Simulation summary

compound	symmetry	case	functional	remark	isotropic part of the ¹⁷O hyperfine tensor [MHz]	A_dip(¹⁷O) (A∥ = A_iso + 2A_dip) [MHz]	¹⁷O quadrupole coupling constant [MHz]	Voronoi spin population of the atom [electrons]
cubic Y2O3	Ia-3	pair made of fluorine substituting for oxygen and an yttrium-site vacancy (FO–VY), charge -1, spin 1/2, on the Y site with 6 O at a mean 2.28 Å, about C1 symmetry, nucleus: O with 3 Y at 2.28 to 2.40 Å, with the most spin	PBEsol on HSE06 geometries	this charge is never the stable one	-20.1	-87.2	-10.5	0.618